Simulation summary

1. Hf6NbC7 [R-3m]: OFR2 density of states within about 0.4 eV of the Fermi level 0.194 states/eV per atom